Calculated properties

We ran binary-encounter-Bethe (BEB) theory on G0W0 levels//ωB97X-D3(BJ) on gaseous PdCp2 (name: bis(cyclopentadienyl)palladium) (remark: not checked against measurements; a ground state's spin is unsure) and found that its total electron-impact ionization cross section at the peak is 32.2 Å² and its electron kinetic energy at the ionisation cross-section peak (E_peak) is 72 eV.
We ran PBEsol on r²SCAN geometries on Cr migration by the vacancy mechanism in Ru2Al3 in I4/mmm (on Ru's site, paired with a vacancy of Ru) (remark: not checked against measurements) and found that its Eb(solute–vacancy), with Eb > 0 for attraction is 0.02 eV.
When interstitial H near the HfO2/Ge(001) interface (3.8 Å into the amorphous HfO2 from interface 1, the upper (001) face of Ge against HfO2, bonded to 1 O at charge +1, bonded to 3 Hf at charge -1) is calculated with r2SCAN (remark: one site in one model; one charge is only metastable; includes a wider rearrangement of the stack; its rebonding leaves an atom further out short of a bond; its depth differs with its charge; the same calculation in HSE06 missed its lab check), the thermodynamic transition level ε(+1/0) relative to the Ge valence band maximum is 1.63 eV and the thermodynamic transition level ε(+1/-1) relative to the Ge valence band maximum is 0.79 eV.
We ran HSE06 on an Al_{Ti}-Ga_{Ti} pair in rutile (TiO2) (charge -1, spin 1/2, about C1 symmetry, nucleus: O with 2 Ti at 1.89 to 1.99 Å and 1 Al at 1.94 Å, 2.69 Å from the atom with the most spin, mean of 2 alike) (remark: this charge is never the stable one) and found that its smallest-magnitude principal value of the ¹⁷O hyperfine tensor is -1.57 MHz, its ¹⁷O principal hyperfine coupling constant (middle by magnitude) is -1.78 MHz, its largest-magnitude principal value of the ¹⁷O hyperfine tensor is -15.7 MHz and its core-polarization contribution to the ¹⁷O isotropic hyperfine coupling constant is 3.75 MHz.
We ran LAK on r²SCAN geometries on heavily doped GaSb (F-43m) with 1.56% substitution of Ga by Be ([Be] = 2.7×10²⁰ cm⁻³) (ordered doping with neutral centers, lattice parameters constrained to undoped r2SCAN+rVV10 values, excluding spin-orbit coupling) (remark: not checked against measurements) and found that its EV − EF (undoped host with the same number of holes in jellium) is 0.164 eV.
When a free-standing (010) slab, 3.22 nm thick, of ZrSi2 in Cmcm, no. 63 (21-atomic-layer slab, Si-terminated on both sides, unrelaxed spacing of 2.14 Å to the subsurface Zr layer) is calculated with r2SCAN, the density of states at the Fermi level is 0.309 states/(eV atom).
We ran rev-vdW-DF2 on SiH3SiH2 adsorbed on Ni-terminated δ-Ni2Si(100) (axes b < a < c) precovered with 5.7 Cl per nm² (A = 1.05 nm²) (remark: this method missed its lab check on clean surfaces; the layer rearranges into a higher form than its reference, and a lower one may exist; an adsorbate has partly split) and found that its E_f (vs. SiH4(g), H2(g)) is -1.66 eV.
When Li_{V} in V2N in P-31m, no. 162 (Δμi ≤ 0 and vacancy E_f ≥ 0 as the only bounds on the rich limits, no limits from other compounds) is calculated with PBEsol on r²SCAN geometries (remark: not checked against measurements), the solution energy of Li under V-rich conditions, relative to bulk Li is 1.35 eV and the solution energy of Li under N-rich conditions, relative to bulk Li is -0.33 eV.
We ran TASK on N on O's site near the interface of amorphous Al2O3 on amorphous InGa3Zn2O8 (6.3 Å into the amorphous InGa3Zn2O8 from interface 1, at a site bonded to 1 Ga + 2 In + 1 Zn) (remark: one site in one model; includes a wider rearrangement of the stack; a lower state of another sort isn't counted; not converged with the cell's size; an unsure charge correction; its depth differs with its charge; the same calculation in HSE06 missed its lab check) and found that its U_eff (q = +3) is 0.18 eV.
When a surface Co atom (bonded to 9 Co, and to O and C of the adsorbate; 0.1 Å above the adsorbate-free surface's top heavy atom) beside the adsorbed product of the step OMe* → O* + CH3* (earlier: OMe is adsorbed alone) on bare Co(0001) (coverage 1.19 per nm²) is calculated with r²SCAN on r²SCAN+rVV10 geometries (remark: the product may have lower forms), the Q_Bader of Co (ground state) is 0.34 e, the Bader charge on core-ionised Co, counting the hole's positive charge is 0.19 e, the site-resolved Co spin moment in the electronic ground state is 1.86 Bohr magnetons and the spin moment on the cobalt atom in the core-hole final state is 0.56 Bohr magnetons.
We ran DD-PBE0 on HSE06 geometries on a Ta_{Zr}-Va_{O} pair in monoclinic ZrO2 (charge 0, spin 1/2, on the O site with 4 Zr at a mean 2.21 Å, about C1 symmetry, nucleus: Zr with 7 O at 2.04 to 2.27 Å, 3.58 Å from the atom with the most spin) and found that its spin-up minus spin-down electron count in the atom's Voronoi cell is 0.005 electrons.
When a N_{O}-N_{O} pair in ferroelectric orthorhombic HfO2 (charge +3, spin 1/2, on the O site with 3 Hf at a mean 2.10 Å and the O site with 4 Hf at a mean 2.18 Å, about C1 symmetry, nucleus: O with 3 Hf at 2.04 to 2.16 Å, 2.62 Å from the atom with the most spin) is calculated with DD-PBE0 on HSE06 geometries (remark: the electron may be partly the host's own), the ¹⁷O A_iso is -9.50 MHz, the ¹⁷O anisotropic hfi parameter (A∥ − a)/2 is -4.04 MHz, the e²qQ/h for ¹⁷O is 1.03 MHz and the spin-up minus spin-down electron count in the atom's Voronoi cell is 0.024 electrons.
When the band of the bend of CH bonded to two C and three W (mixed with the C-C stretch of CH bonded to two C and two W; bend of CH bonded to two C and W; the 2nd highest in wavenumber of 3 such; one mode per cell) at the reacting site after the step RuCp2 → Ru(C5H5)* + C5H5* on bare (110)-oriented W (simulation cell of 1.1 nm²) is calculated with rev-vdW-DF2 (remark: such values missed their lab check in r2SCAN+rVV10; the product may have lower forms), the harm. freq. is 889 cm-1.
When the gas-phase protolysis Al(CH3CH(CH3)O)(CH3)2 + CH3C(O)OH → Al(CH3CH(CH3)O)(CH3C(O)O)(CH3) + CH4 is calculated with ωB97X-D3(BJ), the ΔS‡ (298 K, 1 bar, singlet path, vs. separated reactants) is -204.6 J/(mol K) and the ΔZPE‡ (singlet, relative to separated reactants) is -3.9 kJ mol⁻¹.
When the gas-phase reaction YCl3 + CH3OH → Y(CH3O)Cl2 + HCl is calculated with ωB97X-D3(BJ), the entropy of reaction at 298 K and 1 bar is -0.2 J/(mol K) and the change in zero-point energy on reaction is -11.4 kJ mol⁻¹.
When oxygen interstitial defect in amorphous In-Ga-Zn oxide of metal composition In:Ga:Zn = 4:1:1 (at a site where it rests at charge 0 as a peroxide ion, with O bonded to Zn at 2.08 Å, In at 2.16 Å, and O bonded to In at 2.18 Å, In at 2.31 Å, Zn at 2.36 Å, Fermi level at the conduction band minimum, against ½O2) is calculated with HSE06 (relaxed in HSE06) (remark: a learned potential made the glass; not checked against measurements, and a related check on crystals missed; one site in one model), the charged-state formation energy (q = -2) is -0.55 eV.
When the reaction SiH3CH3* → CH3* + SiH3* on Ru/Si-terminated CsCl-type RuSi(110) precovered with 3.1 PF3 per nm² (A = 0.97 nm²) is calculated with harmonic transition-state theory on rev-vdW-DF2 (remark: this method missed its lab check on clean surfaces' barriers; the surface itself rearranges), the log10(k_rev/s⁻¹) at 300 °C, per site at unit coverages is 7.0 and the base-10 logarithm of the reaction probability per incident gas molecule at 300 °C, if not blocked by the layer is -3.4.
We ran LAK on r²SCAN geometries on an O atom (bonded to 2 Ga and 2 Zn at 1.83 to 2.15 Å) in gallium zinc oxide (amorphous, 1 Ga per 2 Zn) (no defects, quench #5) (remark: such values missed their lab check; a learned potential made the glass) and found that its electric quadrupole coupling constant C_Q of the O-17 nucleus is 2.53 MHz.
When a Mo atom (bonded to 4 N, and to O and Ru of the surface) of intact adsorbed Mo(NtBu)2(NMe2)2 on Ru(0001) with a quarter monolayer of atomic oxygen adsorbed at hcp hollows in a (2×2) arrangement (surface coverage 0.57 nm⁻²) is calculated with PBEsol ΔSCF on r²SCAN+rVV10 geometries (remark: its lab check passed, but had no case like this; its calibration, in a metal, may not carry over; less sure for a transition metal in a compound), the EB(Mo 3d5/2) (EF = 0, calibrated to one experimental line) is 229.20 eV.
When a Sr_{Hf}-Va_{O} pair in ordered Hf0.5Zr0.5O2 in Pc, no. 7 (ordered phase of the alloy, minimum-energy defect configuration at each q) is calculated with DD-r²SCAN (remark: not checked against measurements), the (−/2−) double acceptor level above the valence band is 5.26 eV, the d(ET − EV)/dp, -1/-2 level is 10 meV/GPa and the pressure coefficient of EC − ε(-1/-2) is 4 meV/GPa.
When the gas-phase oxidative addition of H2O to Ir(Me-amd)(CO)2 to give IrH(Me-amd)(OH)(CO)2 (Me-amd: N,N'-dimethylacetamidinate) is calculated with transition-state theory with Eckart tunneling on ωB97M-V//ωB97X-D3(BJ) (remark: this method missed its lab check on rates; may be far slower at low pressure), the log10 P_rxn (per collision, T = 100 °C, high-pressure limit) is -26.0, the log10 P_rxn (per collision, T = 200 °C, high-pressure limit) is -21.5, the log10 P_rxn (per collision, T = 300 °C, high-pressure limit) is -18.6 and the log10 P_rxn (per collision, T = 400 °C, high-pressure limit) is -16.4.
We ran r²SCAN+rVV10 on the reaction Si-N-H* + Si2Cl6 → Si-N-Si(SiCl3)Cl2* + HCl (next cycle's ligand exchange; following N-H* + SiCl4 → N-SiCl3* + HCl and then N-SiCl3* + NH3 → N-SiCl2(NH2)* + HCl and then N-SiCl2(NH2)* + NH3 → N-SiCl(NH2)2* + HCl and then N-SiCl(NH2)2* + NH3 → N-Si(NH2)3* + HCl; the grafted Si is bonded to one NH of the surface; SiCl3 = trichlorosilyl) on NH2/NH-terminated β-Si3N4(0001) (6.0 and 6.0 nm⁻², respectively) (simulation cell of area 1.50 nm²) and found that its highest occupied level of the slab relative to the vacuum level before the reaction is -4.33 eV, its slab ε_LUMO referenced to the vacuum level (before reaction) is -0.68 eV, its outward dipole moment of the cell at the transition state relative to the unreacted surface is -0.70 e Å and its q_Hirshfeld(reacting N) at the TS is -0.27 e.
We ran PBEsol on Ni3Sn4 in C2/m (Ni3Sn4-type structure, axes b < c < a, β = 105°, in shear on (010) along [001], other stresses relaxed) (remark: not checked against measurements) and found that its engineering shear strain at peak shear stress is 21 %.
When a surface O atom (bonded to Al, and to Si of the adsorbate; level with the adsorbate-free surface's top heavy atom) beside the adsorbed product of the step O-H* + SiH3(NiPr2) → O-SiH3* + HNiPr2 on AlN(10-10), with one OH on each top Al and one H on each top N (coverage 1.08 per nm²) is calculated with r²SCAN+rVV10 (remark: the surface is metastable, as it has a lower form; the product may have lower forms), the O–Al bond length is 1.72 Å and the r(O_surf–Si_ads) is 1.62 Å.